A Si atom (bonded to 3 O at 1.61 to 1.62 Å and 1 C at 1.88 Å; 1.2 Å into the amorphous SiO2 from the interface at the C face (000-1) of 4H-SiC) in a stack of SiO2 on 4H-SiC(0001) and (000-1) was studied in HSE06 (remark: one small model of the interface), where its intrinsic-atomic-orbital (IAO) charge of Si (ground state) equals 1.65 e. Within HSE06, a Si atom (bonded to 1 H at 1.49 Å and 3 Si at 2.31 to 2.35 Å; 0.9 Å into the Si from the interface) in a stack of SiO2 on (001) silicon under 1.5% in-plane biaxial compression (remark: one small model of the interface) is found to have an intrinsic-atomic-orbital (IAO) charge of Si (ground state) of 0.04 e.